ordered Zn₀.₅Cd₀.₅SbP (Pm), 2/2 superlattice / PBEsol / enthalpy of formation 0.16 eV per atom
AlSe (Fm-3m) / rSCAN / enthalpy of formation -0.46 eV per atom
ZrCa₂SiO₆ (P4/mmm), 2/2 superlattice / MACE-MPA-0 (machine-learned potential) / enthalpy of formation -2.99 eV per atom
MoCrP₂ (P-6m2), 2/2 superlattice / RPA@r2SCAN / enthalpy of formation -0.55 eV per atom
ordered Ag₂SiTe₀.₅S₀.₅Se₂ (Cm), 1/1 superlattice / LAK (remark: doubtful: it includes the strain energy of another functional's geometry) / enthalpy of formation -0.32 eV per atom
Pb₂RuFeNb₂Li₂ (P-4m2), 1/1 superlattice / r²SCAN / enthalpy of formation -0.01 eV per atom
ordered HfSi₀.₅Ge₀.₅O₄ (I-4m2), 1/1 superlattice / LDA (remark: doubtful: it includes the strain energy of another functional's geometry) / enthalpy of formation -3.31 eV per atom
BiLuO₄ (C2/c) / r²SCAN / enthalpy of formation -2.18 eV per atom
CdAgNaSe₂ (P3m1) / r²SCAN / enthalpy of formation -0.74 eV per atom
Ba4SeSTe2 (Pmm2) / MS1 (remark: doubtful: it includes the strain energy of another functional's geometry) / enthalpy of formation -2.09 eV per atom
Sc3InSe3S3 (R3), 1 + 1 superlattice / HSE06 / enthalpy of formation -1.63 eV per atom
WVLa₂N₄ (P4/mmm), 1/1 superlattice / optB88-vdW (remark: doubtful: it includes the strain energy of another functional's geometry) / enthalpy of formation -1.36 eV per atom
V₂LaSi₂C (P4/mmm) / r²SCAN / enthalpy of formation -0.68 eV per atom
ordered Cs₀.₅Rb₀.₅Mg₀.₅Cd₀.₅Sb (Pmm2), 1/1 superlattice / HSE06 / enthalpy of formation -0.58 eV per atom
AuCdTi₂ (P2₁/m), 2/2 superlattice / rMS-RPBEl (remark: doubtful: it includes the strain energy of another functional's geometry) / enthalpy of formation -0.28 eV per atom
SmLiSe₂ (R-3m) / PBEsol / enthalpy of formation -1.55 eV per atom
L12 ZrIr3 (Pm-3m) / RPA@r2SCAN / enthalpy of formation -0.79 eV per atom
NiCuAg₂ (Cmm2), 2/2 superlattice / PBEsol / enthalpy of formation 0.12 eV per atom
IrSi₂ (C2/m) / PBEsol / enthalpy of formation -0.54 eV per atom
ordered Zn₀.₅Cd₀.₅S₀.₅Se₀.₂₅Te₀.₂₅ (P-4), 2/2 superlattice / r²SCAN / enthalpy of formation -0.75 eV per atom
NbMoNi6 (P-6m2), 1 + 1 superlattice / r²SCAN / enthalpy of formation -0.14 eV per atom
BeAlGaTe4 (P1), 2 + 2 superlattice / PBEsol / enthalpy of formation -0.34 eV per atom
CoRuNb (P6₃/mmc) / MACE-MPA-0 (machine-learned potential) / enthalpy of formation -0.24 eV per atom
FeMn₂Ge (F-43m) / optB86b-vdW (remark: doubtful: it includes the strain energy of another functional's geometry) / enthalpy of formation -0.15 eV per atom
SrY2Se2S2 (P2), 2 + 2 superlattice / PET-MAD-S 1.6+D3(BJ) (machine-learned potential) / enthalpy of formation -2.39 eV per atom
W2C (Pbcn) / r²SCAN / enthalpy of formation -0.03 eV per atom; vs measured: W2C (hexagonal): formation enthalpy -26.4 kJ/mol (298 K)
Cu₅Mn (Amm2) / MACE-MPA-0 (machine-learned potential) (remark: not the ground state) / enthalpy of formation 0.07 eV per atom
Pd₃Co (I4/mmm) / MACE-MPA-0 (machine-learned potential) / enthalpy of formation 0.04 eV per atom
ScNiGa (Imma) / PBEsol / enthalpy of formation -0.65 eV per atom
Zr₂Cu₂AgNaS₆ (Amm2), 1/1 superlattice / PBEsol / enthalpy of formation -1.04 eV per atom
chalcopyrite ZnSnP2 (I-42d) / HSE06 / enthalpy of formation -0.25 eV per atom; vs measured: formation enthalpy -86.6 kJ/mol
AgAu₄Nb (P4/mmm) / GAM / enthalpy of formation 0.01 eV per atom